Calculated properties

Compound	System	Functional	Remark	Result
an O vacancy near the interface of SiO2 on Si(110)	2.6 Å into the amorphous SiO2 from interface 1, total charge 0, reaction: Si-Si + a free H atom → Si• + H-Si, or a bridge of H	HSE06	one path at one site in one model; not checked against measurements	energy barrier from the initial state to the transition state 1.42 eV; E_a,rev 2.56 eV; total-energy change from initial to final state -1.14 eV
amorphous In-Zn oxide (In:Zn = 2:1)	O atom (bonded to 2 In and 1 Zn; 2.83 Å from the defect) at an O vacancy (charge +2; the missing O was bonded to 3 In and 1 Zn; nearest metals In at 2.3 Å, In at 2.3 Å, In at 2.6 Å, Zn at 2.7 Å and In at 3.3 Å)	LAK on r2SCAN geometries	such values missed their lab check; a learned potential made the glass; includes a lasting rearrangement of the glass	¹⁷O QCC (C_Q) 3.77 MHz
Si replacing Al at the coincidence heterointerface of IrAl(110) and the Ta-terminated (0001) face of WC-prototype TaN	one solute atom per 1.14 nm², matched at 9:16 surface cells, rotated by 5.9°, TaN strained by -0.4% and -4.2%	r²SCAN	this method missed its lab check; an idealized interface, with no sites tried inside the TaN; the host has moments that may be an artifact; the conductor would break within itself first	Rice-Wang change in work of separation per solute atom, solute on the IrAl fracture surface (negative if embrittling) -0.26 eV; change in work of separation per unit area, solute on the IrAl fracture surface -0.04 J m⁻²
the reaction WOCl4* → WCl4* + O* on Si-terminated tetragonal WSi2(112) precovered with 18.5 W per nm²	1.24 nm² cell	RPBE//rev-vdW-DF2	an adsorbed state may be short-lived; it may split as it lands; the barrier may be far too high, as the path may not begin at the reactant's lowest pose; the saddle has no imaginary mode on a rigid slab; the layer is metastable; further bonds break past the saddle	intrinsic activation energy of the surface step, from the adsorbed reactant 0.53 eV